{"compound": "α-cristobalite SiO2(101) with 4.9 single silanols per nm²", "system": "reaction O-Sb(NMe2)2* + H → O-Sb(NMe2)(NMeCH2)* + H2 (hydrogen abstraction by a radical; following O-H* + Sb(NMe2)3 → O-Sb(NMe2)2* + HNMe2; the grafted Sb is bonded to one O of the surface), 1.63 nm² cell", "method": "RPBE//r2SCAN+rVV10", "remark": "not checked against measurements", "precursor-state adsorption energy before reaction (negative = bound) [eV]": 0.06, "E_rxn (separated products vs. separated reactants) [eV]": -0.74, "energy change from separated reactants to products still adsorbed on the surface [eV]": -0.74, "desorption energy of the gaseous product [eV]": 0.00}
{"compound": "Si(100)-(2×1), with one H on each dimer atom", "system": "etch step (*Si)2(*SiH)SiH + H2O2(g) → (*Si)(*SiH)SiH(OH) + *Si(OH) (H2O2 breaking the Si-Si back bond; doped with P; P in place of a subsurface Si, two bonds from the site), 1.18 nm² cell", "method": "HSE06-D3(BJ)//r2SCAN+rVV10", "remark": "not checked against measurements; a state is metallic, and so sensitive to the k-mesh; its electronic state is in doubt", "adsorption energy of the pre-reaction complex (negative if exothermic) [eV]": -0.28}
{"compound": "hydrogen-covered germanium (001) 2×1 surface", "system": "reaction SiH3CH3(g) + H* → SiH2CH3* + H2(g) (exchange with a surface group; the two bonds swap partners) at a surface Ge atom, 2.56 nm² surface cell", "method": "HSE06-D3(BJ)//r2SCAN+rVV10", "remark": "not checked against measurements", "precursor-state adsorption energy before reaction (negative = bound) [eV]": -0.37, "E_rxn (separated products vs. separated reactants) [eV]": -0.45, "energy change from separated reactants to products still adsorbed on the surface [eV]": -0.50, "desorption energy of the gaseous product [eV]": 0.05}